- Zn8Se7S (F-43m), carriers: both: HSE06 minimum direct CB1–CB2 splitting near the CBM (HSE06, up to 5 eV) 1.15 eV, smallest eigenvalue of the HSE06 hole effective mass tensor 0.69 m₀, maximum effective mass of holes over all directions with the HSE06 hybrid functional 0.69 m₀, assured hole density-of-states effective mass (HSE06) 1.05 m₀, p-type Fermi surface complexity factor calculated with the HSE06 hybrid functional 1.9, assured HSE06 complexity factor for holes 1.9